Formula	Space group	Case	Method	Remark	Result
Si	Fd-3m	recoiling Si atom, bonded to 4 Si, 144-atom cell at 0 K, kicked along [0.03 -1 0.37], 43° from pointing at a bonded neighbour, on a line that passes 1.2 Å from the Si atom 4.3 Å ahead, one trajectory after a recoil of 15.7 eV	r2SCAN molecular dynamics	-	distance between the recoiling atom and its original site 36.55 fs into the recoil 2.72 Å; distance between the recoiling atom and its original site 55.32 fs into the recoil 2.81 Å; distance between the recoiling atom and its original site 83.66 fs into the recoil 2.69 Å
rock-salt MgO with 1 Be for Mg in 16 formula units	-	(001) film at 0% biaxial strain, space group R3m	DFT-PBEsol	not checked against measurements	min. optical phonon freq. at Γ (32 atoms/cell, no NAC) 193 1/cm; highest optic-mode wavenumber at the Brillouin-zone centre (cell of 32 atoms, LO–TO splitting omitted) 686 1/cm
O vacancy occupied by two H in amorphous In-Ga-Zn oxide with In:Ga:Zn = 3:2:1	-	E_F at the CBM, chemical potentials referenced to ½O2 and ½H2	DFT-r2SCAN	a learned potential made the glass; not checked against measurements	site-to-site variation (standard deviation) of ΔH_f for the defect with charge +2 0.44 eV; site-to-site variation (standard deviation) of ΔH_f for the defect with charge 0 0.35 eV
pristine molybdenum (110) substrate	-	C atom (in CH3; bonded to 3 H, and to 3 Mo of the surface) of the adsorbed product of the step OMe* → O* + CH3* (earlier: OMe is adsorbed alone), surface coverage 0.89 nm⁻²	PBEsol ΔSCF on r2SCAN+rVV10 geometries	the product may have lower forms	C 1s core-level binding energy relative to E_F (calibrated against one experimental peak) 284.23 eV
OH-terminated α-cristobalite SiO2(101) bearing 4.9 single Si–OH groups per square nanometer	-	C atom (in C3H7Cl3MoO; bonded to H, O and 2 C) of the adsorbed product of the step O-MoCl4* + iPrOH → O-MoCl3(OiPr)* + HCl (earlier: MoCl5 binds at O-H and loses Cl as HCl), surface coverage 0.61 nm⁻²	r2SCAN+rVV10	the product may have lower forms	d(C–H) 1.10 Å; d(C–O) 1.43 Å; shortest C-C bond distance 1.51 Å; longest C–C bond length 1.52 Å; vertical position with respect to the top non-H surface atom prior to adsorption 2.7 Å
TiAl	P4/mmm	F trapped at a vacancy of Ti, F next to 4 Ti, one Al atom moved from its own site to a site of Ti, including the vacancy's formation, F taken from F2 gas, removed Ti referred to the pure element	DFT-r2SCAN	not checked against measurements; run without spin, though r2SCAN would give the crystal moments	solution energy E_sol excluding zero-point energy -1.05 eV; ZPE-corrected solution energy -1.03 eV
3-atom W cluster on the bare m-HfO2(-111) surface	-	minimum-energy surface-parallel geometry	r2SCAN+rVV10	the flat form isn't level	minimum intra-cluster W-W bond length 2.29 Å; nearest-neighbor distance to a surface O atom 2.00 Å; Q_Bader of the cluster 0.58 e; m_s of the cluster (Hirshfeld, net) 1.8 μ_B; adhesion energy relative to the free cluster frozen in its supported geometry (positive = bound) 6.53 eV
gaseous Al(NCO)3	-	name: tris(isocyanato)aluminium	B2GP-PLYP-D3(BJ)//ωB97X-D3(BJ)	not checked against measurements	IE_v 10.91 eV; adiabatic ionization energy 10.85 eV; electron affinity at the fixed neutral geometry 0.11 eV; electron affinity E(optimized neutral) − E(optimized anion) 1.48 eV; negative-ion vertical detachment energy 2.86 eV
molybdenum silicide Mo3Si	No. 223	freestanding (100) thin film (t = 0.43 nm), 3 atomic planes, Mo/Si termination top and bottom	RPBE on rescaled r2SCAN geometries	-	DOS at E_F 0.816 states/(eV atom)
gas-phase reaction Hf(OEt)4 + H2O → Hf(OH)(OEt)3 + EtOH	-	-	transition-state theory on ωB97M-V//PBE0-D3(BJ)	not checked against measurements; the saddle lies below the separated products; the reactants first form a complex; the barrier from the reactants' complex may be much higher	log10 of the rate per molecule in s⁻¹ at a co-reactant partial pressure of 100 Pa and 200 °C 2.4; log10 of the rate per molecule in s⁻¹ at a co-reactant partial pressure of 100 Pa and 300 °C 2.2; log10 of the rate per molecule in s⁻¹ at a co-reactant partial pressure of 100 Pa and 400 °C 2.1
AsHCl + Cl⁻ channel of DEA to gaseous AsHCl2	-	-	ωB97M-V//ωB97X-D3(BJ)	not checked against measurements	minimum energy thermochemically required for the reaction at 0 K -0.43 eV
4H-CSi	-	defect pair of substitutional beryllium on the silicon site and a hydrogen interstitial (Be_Si–H_i), 4H polytype, charge -1, nearly C3v symmetry, local vibrational mode: the 4th highest of 4, in a phonon gap	DFT-r2SCAN	-	fraction of the mode's kinetic energy on a C atom 1.79 Å from the defect's Be atom (smaller fraction of 2 such atoms) 0.02
P21/c monoclinic phase of Hf0.5Zr0.5O2 with Ba dopants on 6.25% of cation sites and Ta co-dopants on 12.5%	-	zero stress, one Hf13Zr13Ta4Ba2O64 special quasirandom structure (SQS)	DFT-HSE06	not checked against measurements; the monoclinic phase is strongly distorted	pseudocubic short-axis length 5.158 Å; middle pseudocubic lattice parameter 5.206 Å; longest pseudocubic lattice parameter 5.429 Å
gaseous ZrCl4(NHMe2)	-	-	PBE0-D3(BJ)	-	molecular dipole 5.75 D; ε_HOMO -8.75 eV; calculated energy difference between the LUMO and the HOMO 6.49 eV; ZPE correction to the electronic energy 265.3 kJ mol⁻¹; standard molar entropy S°_m(298 K) 475 J/(mol K); harmonic vibrational frequency of the most intense IR band 399 1/cm
a-InGaZnO4 with 6.9 OH/nm²	-	reaction O-SiH2I* + H2O → O-SiH2(OH)* + HI (co-reactant's ligand exchange; following O-H* + SiH2I2 → O-SiH2I* + HI; the grafted Si is bonded to one O of the surface), cell cross-section 1.16 nm² parallel to the surface	r2SCAN+rVV10	one patch of a glass that a learned potential made	zero-point correction to the activation barrier (from an intermediate) -0.12 eV; ΔZPE of the transition state relative to the separated reactants 0.13 eV; ZPE shift of the initial-state adsorption energy (before reaction) 0.11 eV; ZPE correction to the reaction energy, separated reactants → separated products -0.06 eV
elementary step CH3CH2I* + * → C2H5* + I* on Ir(111)	-	-	rev-vdW-DF2	this method missed its lab check; further bonds break past the saddle	transition-state energy relative to the adsorbed reactant 0.21 eV; transition-state energy relative to the gas-phase reactant -0.96 eV
gaseous BCl(NMe2)	-	name: chloro(dimethylamido)boron	binary-encounter-Bethe (BEB) theory on Hartree-Fock orbitals with an ωB97M-V threshold	not checked against measurements	total electron ionization cross section at 8 eV 0.0354 Å²; total electron ionization cross section at 10 eV 0.309 Å²; total electron ionization cross section at 12 eV 0.696 Å²; total electron ionization cross section at 15 eV 1.69 Å²; total electron ionization cross section at 20 eV 4.29 Å²; total electron ionization cross section at 30 eV 8.26 Å²
freestanding Ga2O3 membrane with (100) faces and 6 cation layers, taken from the β polymorph (C2/m)	-	+2% biaxially strained bare slab, indexed to a 12.2 × 3.0 × 5.8 Å cell	r2SCAN+rVV10	not checked against measurements	xx component of the bulk stress tensor at equal strain (x along the 3.10 Å in-plane cell vector, positive for tension) 5.25 GPa; in-plane σ_bulk perpendicular to the 3.10 Å cell edge at the same strain (σ > 0 in tension) 4.30 GPa; abs(σ_xy) of the bulk at equal strain (x ∥ 3.10 Å cell edge, xy = film plane) 0.00 GPa; surface stress component parallel to the 3.10 Å lattice vector (positive = tensile) 3.62 N/m; surface stress in the in-plane direction orthogonal to the 3.10 Å edge of the surface cell (positive values tensile) 2.24 N/m; absolute shear surface stress along the 3.10 Å lattice vector 0.00 N/m
gas-phase reaction Al(iPr-amd)(CH3)2 → Al(CH3CH(CH3)NC(CH2)NCH(CH3)CH3)(CH3) + CH4	-	iPr-amd: N,N'-diisopropylacetamidinate	transition-state theory on ωB97M-V//PBE0-D3(BJ) with Lindemann falloff	this method missed its lab check on main-group rates	log10 of the first-order rate constant in s⁻¹ at 300 °C under 100 Pa of N2 -11.9
the transition state of the gas-phase reaction WF6 + cyclo[OSiH2OSiH2] → W(OSiH2OSiH2F)F5	-	singlet path; second reactant: a molecular model of a siloxane ring of two Si; surface modeled: silica	ωB97X-D3(BJ)	-	magnitude of the imaginary vibrational frequency 147 1/cm; overall charge on the first reactant's atoms by Hirshfeld (stockholder) partitioning -0.03 e
the aqueous cleavage of the V-O bond of VO(OH)2-OVO(OH)2 (a cluster model of V2O5) by HCl	-	3 further explicit waters, etchant at 1 mol/L, its parts already together, a path on which the metal first binds the new group	ωB97M-V/C-PCM//B3LYP-D4	this method missed its lab check; the change with temperature is unreliable; the metal has fewer neighbors than in many solids, so may react far more easily than its film; the metal may hold too few waters; ωB97M-V's barriers on metals are below measured ones; forms with a further bridge, which can be much lower, were left out	per-bond log10 TST rate (rate in s⁻¹) for 1 M preassociated etchant at T = 80 °C 3.6
dissociation of adsorbed SiBrCH3 into adsorbed CH3 and SiBr on Si-terminated C49 TiSi2(021) (lattice parameters a < c < b)	-	-	r2SCAN+rVV10//rev-vdW-DF2	not checked against measurements	ΔE of reaction with adsorbates at infinite separation -0.49 eV
gaseous BH2(OSiMe3)	-	name: (trimethylsiloxy)borane	ωB97X-D3(BJ)	-	boron–hydrogen distance (centre to ligand) 1.204 Å; B–O separation 1.344 Å; hydrogen–boron–hydrogen angle 121 °; min ∠H-B-O 118 °; largest angle subtended at B by H and O 121 °
Ti_6 cluster on TiN(111) with O at 100% of the next-layer N sites	-	adsorption only, no surface reaction	r2SCAN+rVV10	this method missed its lab check; its magnetic state differs between methods; an idealized termination	energy of the heaped or upright form less the flat-lying form 0.28 eV
reaction between adsorbed SiH4 and one chlorine adatom yielding surface-bound SiH3 and HCl on the Si-terminated (011) face of PtSi (axes chosen so that b < a < c)	-	-	harmonic transition-state theory on rev-vdW-DF2	this method missed its lab check on barriers; a lower path, on which other bonds change too, may exist	log10(k_f/s⁻¹) at 200 °C, per site at unit coverages -2.2; log10(k_f/s⁻¹) at 300 °C, per site at unit coverages 0.2; log10(k_f/s⁻¹) at 400 °C, per site at unit coverages 1.9; 300 °C reverse rate constant per site at unit coverages, log10(k/s⁻¹) 5.6
bare Cu(111)	-	HfCl4 adsorbed, 0.88 nm² cell	transition-state theory on rev-vdW-DF2//r2SCAN+rVV10	this method missed its lab check on desorption	Arrhenius E_a for molecular desorption at 250 °C 0.61 eV; lg(k_des/s⁻¹), molecular desorption, T = 150 °C 9.2; lg(k_des/s⁻¹), molecular desorption, T = 250 °C 10.6; lg(k_des/s⁻¹), molecular desorption, T = 350 °C 11.6; lg(k_des/s⁻¹), molecular desorption, T = 450 °C 12.2
wurtzite-type Al0.67Sc0.33N(0001) capacitor with Ti-terminated TiN(111) electrodes at zero bias	-	8 cation planes thick, ordered alloy with zigzag chains of the rarer cation, at +1% biaxial strain, rock-salt TiN strained to fit the film, abrupt single-domain model	RPBE on r2SCAN+rVV10 geometries	not checked against measurements	out-of-plane electric field E_z inside the film (negative if antiparallel to P) 5.6 MV/cm
bare Ru(0001)	-	reacted H2S (split into S (on Ru) and 2 × H (on Ru)), coverage 0.99 per nm²	r2SCAN on r2SCAN+rVV10 geometries	other products may be lower	work function of the adsorbate-covered surface 5.09 eV
Co_n cluster (n = 5) adsorbed on a 1T-phase HfS2 monolayer	-	lowest total energy among the structures sampled, no cluster-surface reaction	r2SCAN+rVV10	this method missed its lab check; rests on an intact structure that is metastable against reacting with the surface; the flat form isn't level	cluster binding energy per atom vs. separated adatoms on the surface (positive = bound) -0.18 eV; energy cost of splitting off one atom as an isolated adatom -0.58 eV; per-atom atomisation energy of the adsorbed cluster into gas-phase atoms, leaving the clean slab 3.37 eV; binding energy relative to separate adsorbed clusters of 3 and 2 atoms (positive if bound) 0.02 eV
slab model of the orthorhombic Pca21 ZrO2 (010) surface (free-standing, 8 cation layers)	-	polar axis along c, 2 H2O adsorbed on each surface per 27 Å² cell	one-shot HSE06 on r2SCAN+rVV10 orbitals and geometries	not checked against measurements	energy above the monoclinic bulk (space group P21/c), with H2O referenced to the free molecule at 0 K 51.6 meV per cation; polymorph energy of the bulk from which the slab was cut, measured from the monoclinic (P21/c) bulk 62.4 meV per cation
formation of Ge(OH)2(GeH3)(SiH3) and SiH4 from H2O and Ge(OH)(GeH3)(SiH3)2 in aqueous solution	-	purely implicit solvation in pure water, undissociated molecules at 1 M	DLPNO-CCSD(T)/CBS//B3LYP-D4 plus ωB97M-V/SMD solvation	checked against only a few measurements	free energy of reaction ΔG_r (T = 25 °C) -21.1 kJ mol⁻¹
O vacancy near an interface of the Hf0.5Zr0.5O2/SiO2/Si(001) stack	-	2.8 Å into the amorphous Hf0.5Zr0.5O2 from interface 3, the second interface of SiO2 with Hf0.5Zr0.5O2, at a site bonded to 1 Hf + 3 Zr	DFT-HSE06	one site in one model; this method missed its lab check	isotropic 91Zr hyperfine parameter at the most spin-polarized atom in charge state +1 -73.2 MHz